Computed values

Task: estimate the PBE result for the (11-20) surface of IrCo (R-3m) (6.7 Å film) (remark: not the ground state).
Answer: average distance from each atom to its closest neighbor 2.507 Å, film thickness (nucleus to nucleus) 5.118 Å and minimum distance between any two atoms 2.472 Å

Q: What does PBEsol give for a (11-20)-oriented surface of TiCrSe2 (No. 164) (3.6 Å film)?
A: The average distance from each atom to its closest neighbor is 2.484 Å, the film thickness (nucleus to nucleus) is 2.442 Å and the minimum distance between any two atoms is 2.477 Å.

Q: What does PBE give for the (10-10) surface of ReRu (P-3m1) (4.8 Å film)?
A: The average distance from each atom to its closest neighbor is 2.618 Å, the film thickness (nucleus to nucleus) is 2.911 Å and the minimum distance between any two atoms is 2.599 Å.

Q: What does PBEsol give for a (100)-oriented surface of In3Ga2As4Sb (No. 44) (6.4 Å film)?
A: The average distance from each atom to its closest neighbor is 2.557 Å, the film thickness (nucleus to nucleus) is 5.056 Å and the minimum distance between any two atoms is 2.451 Å.

Task: estimate the PBE result for a (110)-oriented surface of TiRuAgAl (No. 216) (8.9 Å film).
Answer: average distance from each atom to its closest neighbor 2.562 Å, film thickness (nucleus to nucleus) 7.124 Å and minimum distance between any two atoms 2.438 Å

Task: estimate the PBE result for a (010)-oriented surface of TiTa (No. 65) (18.6 Å film).
Answer: average distance from each atom to its closest neighbor 2.778 Å, film thickness (nucleus to nucleus) 16.16 Å and minimum distance between any two atoms 2.723 Å

Task: estimate the PBEsol result for the (110) surface of AlSb (F-43m) (8.7 Å film).
Answer: average distance from each atom to its closest neighbor 2.659 Å, film thickness (nucleus to nucleus) 7.133 Å and minimum distance between any two atoms 2.649 Å

Q: What does PBE give for a (110)-oriented surface of Fe2PtPd (No. 123) (5.8 Å film)?
A: The average distance from each atom to its closest neighbor is 2.633 Å, the film thickness (nucleus to nucleus) is 3.882 Å and the minimum distance between any two atoms is 2.587 Å.

Task: estimate the PBEsol result for a (11-20)-oriented surface of HgZnSSe (No. 156) (4.0 Å film).
Answer: average distance from each atom to its closest neighbor 2.337 Å, film thickness (nucleus to nucleus) 2.807 Å and minimum distance between any two atoms 2.243 Å

Task: estimate the r2SCAN result for a nanosheet of Si2Ge2H (with Cl for the outermost H).
Answer: average distance from each atom to its closest neighbor 2.291 Å, vertical distance between the top and bottom atoms 14.72 Å and nearest-neighbour separation between a substitutional atom and the host film 2.157 Å

Q: What does PBE give for a (11-20)-oriented surface of AgCoNiAl3 (No. 156) (4.2 Å film)?
A: The average distance from each atom to its closest neighbor is 2.485 Å, the film thickness (nucleus to nucleus) is 2.855 Å and the minimum distance between any two atoms is 2.424 Å.

Task: estimate the PBE result for a (100)-oriented surface of LaTi2TaO8 (No. 119) (3.5 Å film).
Answer: average distance from each atom to its closest neighbor 1.862 Å, film thickness (nucleus to nucleus) 2.610 Å and minimum distance between any two atoms 1.766 Å